{"formula": "magnesia", "sg": "Fm3̄m, cubic", "case": "(Li_Mg + Li_Mg) complex, charge -1, spin 1/2, about C2v symmetry, nucleus: Mg with 6 O at 2.07 to 2.13 Å, 2.13 Å from the atom with the most spin, mean of 2 alike", "xc": "r²SCAN on HSE06 geometries", "remark": "HSE06, which gave the structure, may spread the hole too far; the isotropic part lacks core polarization", "²⁵Mg Fermi contact term a_iso [MHz]": 1.99, "axial component b of the ²⁵Mg hyperfine tensor (A_∥ = A_iso + 2b) [MHz]": -0.14}
{"formula": "thermal (plasma-free) ALD of Ir on Ir(111), IrH(PF₃)₄ + N₂O chemistry", "case": "doses: 10 Pa for 2 s then 100 Pa for 10 s, with 5 s purges", "xc": "a mean-field microkinetic model on r²SCAN+rVV10//rev-vdW-DF2 (worse than guessing on published processes)", "remark": "this model missed its lab check; unlimited, CVD-like growth from an endless supply of gas; not yet steady", "net Ir gain per ALD cycle at a substrate temperature of 300 °C [atoms/nm²]": 0.73}
{"formula": "amorphous In-Ga-Zn oxide (In:Ga:Zn = 1:1:2)", "case": "Ga atom (neighbours O at 1.84, 1.85 and 1.92 Å; H at 1.55 Å; nearest metal Ga at 2.99 Å; 1.55 Å from the defect) at an O vacancy holding one H (charge -1; as H on metal; the missing O was bonded to 1 In, 1 Ga and 1 Zn; nearest metals Ga at 1.7 Å, In at 2.2 Å, Zn at 2.4 Å, Zn at 3.1 Å and Zn at 3.2 Å)", "xc": "r2SCAN meta-GGA", "remark": "not checked against measurements; a learned potential made the glass; it may ionize in a larger cell; metals trap two of the electrons, and in HSE06 such forms are almost never as stable as charge +1; without the cell's charged background, about 0.2 eV higher per unit of positive charge; with the core hole its sign may differ", "initial-state chemical shift of the Ga 1s binding energy from its mean in the defect-free film [eV]": 0.14, "initial-state contribution to the Ga 1s binding energy shift, referenced to the same atom with no defect present [eV]": 0.33}
{"formula": "alpha-quartz silicon dioxide", "sg": "P3₂21, trigonal", "case": "(S_O + V_Si) complex, charge -1, spin 1/2, about C1 symmetry, nucleus: O with 2 Si at 1.61 to 1.65 Å, 4.6 Å from the atom with the most spin", "xc": "r²SCAN on HSE06 geometries", "remark": "this charge is never the stable one", "C_Q(¹⁷O) [MHz]": -5.10, "integrated spin magnetization in the atom's Voronoi volume [electrons]": 0.013}
{"formula": "amorphous In-Ga oxide (In:Ga = 1:5)", "case": "O atom (bonded to 2 In and 1 Ga; 3.18 Å from the defect) at interstitial H (charge -1; as a hydroxyl; nearest metals Ga at 2.4 Å, Ga at 2.7 Å, In at 2.7 Å, Ga at 2.8 Å and In at 3.2 Å)", "xc": "r2SCAN meta-GGA", "remark": "not checked against measurements; a learned potential made the glass; it may ionize in a larger cell; metals trap two of the electrons, and in HSE06 such forms are almost never as stable as charge +1; without the cell's charged background, about 0.2 eV higher per unit of positive charge; with the core hole its sign may differ", "initial-state chemical shift of the O 1s binding energy from its mean in the defect-free film [eV]": -1.14, "initial-state contribution to the O 1s binding energy shift, referenced to the same atom with no defect present [eV]": 0.15}
{"formula": "unsupported 8-cation-layer Hf₀.₅Zr₀.₅O₂ (110) slab cleaved from the monoclinic P21/c phase", "case": "layered Hf/Zr ordering, 3 adsorbed HCl per face, 38 Å² surface cell", "xc": "one-shot HSE06 on r²SCAN+rVV10 orbitals and geometries", "remark": "not checked against measurements; sensitive to the arrangement of H; the k-mesh can miss a band edge", "electron affinity from the bulk band edge for the surface with the higher vacuum level [eV]": 4.12, "electron affinity (EA) based on the bulk conduction band edge, on the side where the vacuum level is lower [eV]": 3.98}
{"formula": "interstitial Sb in amorphous Ru₄₆W₂₈N₂₆", "case": "atom relaxed after insertion at the largest voids, unweighted mean over sites", "xc": "r2SCAN meta-GGA", "remark": "this method missed its lab check; a learned potential made the glass; single hops understate the barrier to diffusion", "single-hop diffusion barrier, easiest hop [eV]": 1.56}
{"formula": "clean m-ZrO₂(1̄11)", "case": "N atom (bonded to N) of intact adsorbed N2O, areal coverage of 0.75 per square nanometer", "xc": "PBEsol ΔSCF on r²SCAN+rVV10 geometries", "remark": "its lab check passed, but had no case like this; less sure, as electrons probably drifted into a level that the hole pulls down", "N 1s core ionization energy (relative to the vacuum level of the surface with no adsorbate, calibrated using one experimental peak) [eV]": 407.20}
{"formula": "Si(001)-(2×1) slab with the remaining surface sites passivated by hydrogen", "case": "band of the Ge-Si stretch of SiH3 bonded to Ge (one mode per cell) at the reacting site after the step SiH3Cl(g) → SiH3* + Cl* (at the two atoms of one dimer (bare Ge and bare Ge)), in-plane cell area of 2.4 nm²", "xc": "DFT (PBEsol)", "remark": "the product may have lower forms", "wave number (harmonic) [cm-1]": 342}
{"formula": "bare AlN(0001)-2×2 surface with Al adatoms", "case": "reaction N2H4(g) → NH2* + NH2* (dissociative adsorption; NH2 goes to the Al adatom and NH2 to the Al rest atom) at an adatom and the nearest rest atom (bare Al and bare Al), A = 1.00 nm² per surface cell", "xc": "r²SCAN+rVV10", "zero-point energy correction to the transition-state energy relative to the separated reactants [eV]": -0.01, "difference in zero-point energy between the product and the separated reactants (product minus reactants) [eV]": -0.04}
{"formula": "diamond-cubic germanium", "case": "Na_Ge center, relaxed off-site Na, interstitial–vacancy-like configuration, defect charge -3", "xc": "HSE06 hybrid DFT", "remark": "from a small supercell, whose images affect the defect strongly; rough, as an atom is too loosely held to be harmonic", "on-site force constant of Na along the softest direction [eV/Å²]": 2.0, "intermediate principal value of the onsite force-constant tensor Φ_ii of the sodium atom [eV/Å²]": 2.1, "Na self-force constant along the stiffest principal axis [eV/Å²]": 5.8}
{"formula": "hydroxylated monoclinic HfO2(001), with 7.6 bridging OH per nm²", "case": "reaction O-H* + O-BCl2* → (O)2BCl* + HCl (later ligand exchange; following O-H* + BCl3 → O-BCl2* + HCl; the grafted B is bonded to two O of the surface), 1.06 nm² cell", "xc": "r²SCAN+rVV10", "remark": "the saddle covers only part of the step", "TS bond length of the new H-Cl bond [Å]": 3.12, "TS bond length of the scissile O-H bond [Å]": 0.98, "TS bond length of the scissile B-Cl bond [Å]": 2.15}
{"formula": "IGZO", "sg": "P2/m, monoclinic", "case": "(Mg_Zn + W_In) complex, Ga and Zn ordered in rows, charge +2, spin 1/2, on the In site with 6 O at a mean 2.19 Å, about C1 symmetry, nucleus: Ga with 5 O at 1.85 to 2.11 Å, 3.63 Å from the atom with the most spin", "xc": "DD-PBE0 on HSE06 geometries", "remark": "sensitive to the k-mesh", "C_Q(⁶⁹Ga) [MHz]": 22.1, "integrated spin magnetization in the atom's Voronoi volume [electrons]": 0.003}
{"formula": "a-Ga-Zn-O (cation ratio Ga:Zn = 5:1)", "case": "O atom (bonded to 2 Ga and 2 Zn; 3.99 Å from the defect) at interstitial H (charge +1; as a hydroxyl; nearest metals Ga at 2.4 Å, Ga at 2.5 Å, Ga at 2.9 Å, Ga at 3.0 Å and Ga at 3.0 Å)", "xc": "LAK on r²SCAN geometries", "remark": "such values missed their lab check; a learned potential made the glass; the sign means little, as η is near 1", "C_Q(¹⁷O) [MHz]": -1.70}
{"formula": "CH₂C(O)CHC(O)O on the (100) surface of rhodium", "xc": "rev-vdW-DF2", "q_ads (Bader) [e]": -1.16, "ΔΦ_ads at an area of 1.16 nm² per adsorbate [eV]": -0.23, "largest harmonic frequency of the adsorbed species [cm-1]": 3087}
{"formula": "Ni₂Al₃", "sg": "P3̄m1, trigonal", "case": "free-standing wire, 0.47 nm across and running along [101̄0],, 9-atom Al₅Ni₄ repeat unit", "xc": "PBEsol on rescaled r²SCAN geometries", "remark": "this method missed its lab check on elements' work functions; partly reconstructed from the ideal cut", "Φ [eV]": 4.21}
{"formula": "corundum (aluminum oxide)", "case": "Rhᵢ center, charge 0, spin 1/2, about C1 symmetry, nucleus: Al with 5 O at 1.78 to 2.20 Å and 1 Rh at 2.16 Å, 2.16 Å from the atom with the most spin", "xc": "r²SCAN on HSE06 geometries", "remark": "the isotropic part lacks core polarization", "a_iso(²⁷Al) [MHz]": -79.8, "axial part b of the aluminum-27 hyperfine interaction (A∥ = A_iso + 2b) [MHz]": -1.71}
{"formula": "diffusion of the interstitial N along the (103)[010] symmetric tilt grain boundary in C11b MoSi2", "xc": "RPBE", "remark": "not checked against measurements", "migration energy along [010] [eV]": 0.70, "migration energy along [3̄01] [eV]": 1.67, "lowest activation energy for migration along the boundary minus that in the bulk [eV]": -0.17, "migration barrier in the easiest direction minus the bulk's, plus the segregation energy [eV]": -1.29}
{"formula": "bare cubic TaN(100), distorted", "case": "etch step *NH2 + *NH → *N + NH3(g) (NH3 forming from NH2 and a neighbouring NH; once the site has reacted with 3 HCl), surface area of 1.54 nm² per cell", "xc": "r²SCAN+rVV10", "remark": "not checked against measurements; a better way to the gas may need less; a higher saddle may lie on the way; other bonds change too; the ideal slab's distortion is peculiar to this cell; the initial surface may have a lower form; the reference surface relaxed to a lower form; the saddle covers only a later part of the step", "overall energy barrier, desorption included (largest energy rise from any state to any later state) [eV]": 2.05}
{"formula": "wurtzite ZnO", "sg": "P63mc", "case": "Ag on Zn's site next to In on Zn's site, charge +1, spin 1/2, about C1 symmetry, nucleus: O with 3 Zn at 1.97 to 1.98 Å and 1 Ag at 2.19 Å, 2.19 Å from the atom with the most spin", "xc": "PBEsol on HSE06 geometries", "¹⁷O A_iso [MHz]": -30.9, "electron–nuclear dipolar coupling constant T for ¹⁷O (A∥ = A_iso + 2T) [MHz]": -23.7, "C_Q(¹⁷O) [MHz]": -2.32, "integrated spin magnetization in the atom's Voronoi volume [electrons]": 0.150}
{"formula": "SiCl₂ adsorbed on the Si-terminated HfSi(210) surface (b < c < a)", "xc": "RPBE//rev-vdW-DF2", "remark": "the same calculation in rev-vdW-DF2 missed its lab check", "adsorption energy ΔE_ads (exothermic negative) [eV]": -1.68, "formation energy relative to HCl(g), SiH₄(g) and H₂(g) [eV]": -1.77}
{"formula": "protolytic elimination of H₂ from SiH(CH₃)₃ + CH₃SH to form Si(CH₃)₃(SCH₃) in the gas phase", "xc": "PBE0-D3(BJ)//ωB97X-D3(BJ)", "ΔH_r(T = 298 K) [kJ mol⁻¹]": -55.5}
{"formula": "a-MgSiO₃", "case": "reaction Si-O + HBr → Si-Br + H-O of one molecule with one Si-O bond, product, typical Si–O bond of 1.73 Å, attacked Si: 4 O, leaving O: 2 Si, 1 Mg at 120°, 132° to the bond", "xc": "r²SCAN+rVV10", "remark": "a learned potential made the glass; other bonds change too; the molecule falls apart with no barrier", "separation between the Si under attack and the departing O [Å]": 3.22, "distance between the attacked Si and the Br of the molecule [Å]": 2.29, "separation between the incoming molecule's Br and the transferred H [Å]": 1.98, "internuclear distance r from the migrating H to the leaving-group O [Å]": 0.97}
{"formula": "iridium monosilicide", "sg": "Pnma, orthorhombic", "case": "solute Au atoms, element-rich limits at μ_i = μ_i(pure element) or where a vacancy formation energy reaches zero, other compounds neglected", "xc": "PBEsol on r²SCAN geometries", "remark": "not checked against measurements", "equilibrium E_a for interstitial diffusion from the ground-state site, Ir-rich [eV]": 3.15, "equilibrium E_a for interstitial diffusion from the ground-state site, Si-rich [eV]": 4.60}
{"formula": "ruthenium metal", "sg": "P6₃/mmc, hexagonal", "case": "solute element W at the (0001)-oriented free surface, (011̄9) vicinal surface, no reconstruction, A/B step alternation, avg. terrace width 10.5 Å, B step (close-packed edge, triangular microfacet), 1 W per 8.1 Å of step length, E = 0 for W on a top-layer Ru site at mid-terrace", "xc": "DFT (PBEsol)", "remark": "not checked against measurements", "site energy for substitution of a step-edge Ru atom [eV]": 0.17, "E_site (solute replacing top-layer Ru at the step foot) [eV]": -0.28, "site energy of the solute adsorbed at the step, with a bulk reservoir for the extra ruthenium atom [eV]": 0.96, "site energy of the solute adsorbed on the terrace, with a bulk reservoir for the extra ruthenium atom [eV]": 1.96}
{"formula": "vacancy on the Ge site near the interface of HfO₂/SiO₂ on Si₀.₇₅Ge₀.₂₅(001) pseudomorphic to Si", "case": "3.1 Å into the Si0.75Ge0.25 from interface 4, the lower (001) face of Si0.75Ge0.25 against SiO2, at a site bonded to 2 Ge + 2 Si, Fermi level at the VBM of Si0.75Ge0.25, against Ge", "xc": "HISS", "remark": "one site in one model; not converged with the cell's size; not checked against measurements", "formation energy, charge state +2 [eV]": 3.57, "formation energy, charge state +1 [eV]": 3.35, "formation energy, charge state 0 [eV]": 3.68, "formation energy, charge state -1 [eV]": 4.19, "formation energy, charge state -2 [eV]": 5.22}
{"formula": "Si-doped Σ13 (431)[1̄11] symmetric tilt GB in fcc Cu", "case": "sitting substitutionally on Cu positions, solute excess counted as 1.02 solute atoms per nm²", "xc": "r2SCAN meta-GGA", "shortest silicon-copper distance [Å]": 2.25, "Bader charge of the Si solute [e]": 0.22, "expansion normal to the boundary relative to the clean boundary [Å]": 0.01}
{"formula": "β-Ga2O3", "sg": "C2/m", "case": "N on O's site next to a vacancy of Ga, on the Ga site with 4 O neighbours at a mean 1.84 Å and the O site with 3 Ga neighbours at a mean 1.87 Å, net spin 0 μB at charge +2 and 1 μB at charge +1", "xc": "HISS", "remark": "one charge is never the lowest (negative U); the same atoms are lower as another defect; it has rearranged away from the named sites; this method missed its lab check", "(+2/+1) thermodynamic transition level above the valence band edge [eV]": 3.19, "(+2/+1) thermodynamic transition level below the conduction band edge [eV]": 2.20}
{"formula": "reaction Si₃H₈* → SiH₃SiH₂SiH₂* + H* on Ni-terminated δ-Ni₂Si(100) (axes b < a < c) precovered with 2.9 PF₃ per nm²", "case": "in-plane cell area 1.05 nm²", "xc": "harmonic transition-state theory on rev-vdW-DF2", "remark": "this method missed its lab check on clean surfaces' barriers; the layer rearranges into a higher form than its reference, and a lower one may exist; an adsorbate has partly split; it may split as it lands", "log10 of the forward rate constant in s⁻¹ at 200 °C": 12.7, "log10 of the forward rate constant in s⁻¹ at 300 °C": 12.8, "log10 of the forward rate constant in s⁻¹ at 400 °C": 12.9}
{"formula": "ZrSiO4", "sg": "I41/amd", "case": "Al on Si's site next to interstitial H, charge -1, spin 1/2, about C1 symmetry, nucleus: Zr with 8 O at 2.17 to 2.34 Å and 1 H at 2.49 Å, with the most spin", "xc": "PBEsol on HSE06 geometries", "remark": "hardly checked against measurements for such a metal; this charge is never the stable one; much of the isotropic part may be the PAW potential's error; the isotropic part is numerically unsure by about 3 MHz; the orbital term is left out, and may be large; the isotropic part lacks core polarization", "isotropic component of the ⁹¹Zr hyperfine tensor [MHz]": 88.3}
{"formula": "VC", "sg": "Fm-3m", "case": "B migration by the interstitial mechanism, at the highest saddle for diffusion in three dimensions, B next to 2 C", "xc": "r2SCAN meta-GGA", "remark": "run without spin, though r2SCAN would give the crystal moments; rough, from a coarse k-mesh", "V_rel [Å3]": 10.7}
{"formula": "Zn/W co-substituted wurtzite AlN with cation-site fractions of 12.5% Zn and 4.17% W", "case": "stress-free, one Al₄₀Zn₆W₂N₄₈ SQS, most favourable unconstrained ferroelectric reversal path identified in a cell of 48 f.u.", "xc": "HSE06 on r²SCAN+rVV10 geometries", "remark": "not checked against measurements", "ferroelectric switching barrier [meV per formula unit]": 80.9}